compound & symmetry & system & method & remark & result \\
\hline
CsKY2Cd2N4 & I-42m & - & PBEsol & - & volume 23 Å3/atom \\
RhCo & P3m1 & -2.4% biaxial strain in the (0001) plane & PBEsol & - & lattice strain perpendicular to the (0001) planes 1.532 % \\
Bi$_{2}$InN$_{3}$ & P$\bar{3}$m1 & - & PBEsol & doubtful & C44 55.80 GPa; Poisson's ratio (Voigt–Reuss–Hill average) 0.340; isotropic aggregate V$_{P}$ 4.547 km s⁻¹; polycrystalline shear wave velocity 2.237 km s⁻¹; θ$_{D}$ from the mean sound velocity 301.8 K \\
KScZr$_{2}$O$_{6}$ & Pmm2 & - & r²SCAN & - & density 4.251 g/cm³; nearest-neighbor distance averaged over all atoms 2.092 angstrom; lattice parameter a 4.058 angstrom; b-axis length 8.282 angstrom; unit-cell parameter c 4.214 angstrom; average Sc-site bond length (8 nearest neighbors) 2.543 angstrom \\